DFT results

| Crystal | Space group | Functional | Average volume per atom [Å^3/atom] |
|---|---|---|---|
| La3Fe5HfO14 | P321 | PBE+U | 13.9 |